Simulation summary

SiO2 [C2/m]
functional: DFT-r2SCAN
mean Bader basin volume (Si): 2.7 Å³
mean Bader basin volume (O): 18.4 Å³

Y4Mg3Mn2 [P2/m, no. 10]
functional: DFT-r2SCAN
mean Bader basin volume (Y): 22.3 Å³
mean Bader basin volume (Mg): 24.4 Å³
mean Bader basin volume (Mn): 34.6 Å³

grumiplucite (Bi2HgS4)
functional: r2SCAN+rVV10
mean Bader basin volume (Bi): 22.9 Å³
mean Bader basin volume (Hg): 23.4 Å³
mean Bader basin volume (S): 27.1 Å³

Zr2Ti3Sn4 [P2_1/c, no. 14]
functional: DFT-r2SCAN
mean Bader basin volume (Zr): 17.4 Å³
mean Bader basin volume (Ti): 12.5 Å³
mean Bader basin volume (Sn): 28.3 Å³

Ca2Mg3Ga4 [Cmce, no. 64]
functional: DFT-r2SCAN
mean Bader basin volume (Ca): 15.5 Å³
mean Bader basin volume (Mg): 8.4 Å³
mean Bader basin volume (Ga): 35.3 Å³

La5Ir2Cu [I4/mcm, no. 140]
functional: DFT-r2SCAN
mean Bader basin volume (La): 26.0 Å³
mean Bader basin volume (Ir): 29.9 Å³
mean Bader basin volume (Cu): 32.6 Å³

Co2WAl [P4/mmm, no. 123]
functional: DFT-r2SCAN
mean Bader basin volume (Co): 14.7 Å³
mean Bader basin volume (W): 14.6 Å³
mean Bader basin volume (Al): 5.5 Å³

CrTiVSe4 [Cm, no. 8]
functional: DFT-r2SCAN
mean Bader basin volume (Cr): 10.8 Å³
mean Bader basin volume (Ti): 10.3 Å³
mean Bader basin volume (V): 11.5 Å³
mean Bader basin volume (Se): 26.7 Å³

Pt12In3Ga [P4/mmm, no. 123]
functional: DFT-r2SCAN
mean Bader basin volume (Pt): 17.1 Å³
mean Bader basin volume (In): 12.7 Å³
mean Bader basin volume (Ga): 10.3 Å³

Nb2V3Mo2 [R-3m, no. 166]
functional: DFT-r2SCAN
mean Bader basin volume (Nb): 16.2 Å³
mean Bader basin volume (V): 12.5 Å³
mean Bader basin volume (Mo): 19.0 Å³

YScSb2 [R-3m, no. 166]
functional: r2SCAN+rVV10
mean Bader basin volume (Y): 16.6 Å³
mean Bader basin volume (Sc): 12.4 Å³
mean Bader basin volume (Sb): 40.1 Å³

RuAgSn4 [I4/mcm, no. 140]
functional: DFT-r2SCAN
mean Bader basin volume (Ru): 18.9 Å³
mean Bader basin volume (Ag): 19.3 Å³
mean Bader basin volume (Sn): 22.6 Å³

C4H14F6N2O6P2U2 [P21/c]
functional: r2SCAN+rVV10
mean Bader basin volume (F): 14.6 Å³

BaHI [P4/nmm, no. 129]
functional: r2SCAN+rVV10
mean Bader basin volume (Ba): 27.1 Å³
mean Bader basin volume (H): 12.4 Å³
mean Bader basin volume (I): 45.9 Å³

TlVCl6 [R-3, no. 148]
functional: r2SCAN+rVV10
mean Bader basin volume (Tl): 28.8 Å³
mean Bader basin volume (V): 7.7 Å³
mean Bader basin volume (Cl): 25.9 Å³

Cd3TeSe2 [Fdd2]
functional: r2SCAN+rVV10
mean Bader basin volume (Cd): 22.9 Å³
mean Bader basin volume (Te): 43.2 Å³
mean Bader basin volume (Se): 34.9 Å³